DFT results

[HSE06 hybrid DFT] hexagonal La2O3, Zn dopant on a La site (ZnLa), charge +2, spin 3/2, about C3v symmetry, nucleus: La with 7 O at 2.30 to 2.70 Å, 2.7 Å from the atom with the most spin, mean of 3 alike (remark: a lower, rearranged state exists; the ground state is unsure): net spin on the atom (in its Voronoi cell) = 0.012 electrons, net s spin on the atom (in its PAW sphere) = 0.001 electrons, net p spin on the atom (in its PAW sphere) = 0.011 electrons, net d spin on the atom (in its PAW sphere) = -0.003 electrons, net f spin on the atom (in its PAW sphere) = 0.003 electrons
[HSE06 hybrid DFT] beta-Ga2O3 (C2/m), Hg on Ga's site, charge 0, spin 1/2, on the Ga site with 6 O at a mean 2.00 Å, about C1 symmetry, nucleus: Hg with 6 O at 2.10 to 2.40 Å, part of the defect and with the most spin: net spin on the atom (in its Voronoi cell) = 0.259 electrons, net s spin on the atom (in its PAW sphere) = -0.029 electrons, net p spin on the atom (in its PAW sphere) = -0.019 electrons, net d spin on the atom (in its PAW sphere) = 0.290 electrons